Simulation summary

Y3GaN4 (R-3m) | AM05 | atomic volume 13.0 Å3/atom
ordered Na0.5Li0.5VSe2 (P2/m), +1.5% uniaxial strain along [001] | GGA-PBEsol | atomic volume 19.4 Å3/atom
RuNiAl2 (P4/mmm), +0.8% biaxial strain in the (001) plane | GGA-PBE | atomic volume 13.0 Å3/atom
ScInN2 (P-3m1) | r2SCAN meta-GGA | atomic volume 12.0 Å3/atom
NbW2 (P-3m1) | revPBE | atomic volume 17.5 Å3/atom
ordered GaP0.5Sb0.5 (P3m1) | GGA-PBEsol | atomic volume 24.2 Å3/atom
Ge5Sn (Imm2) | GGA-PBE | atomic volume 25.8 Å3/atom
Ba2TiSnO6 (P4mm) | rigid-ion Morse (force field) (remark: doubtful) | atomic volume 13.4 Å3/atom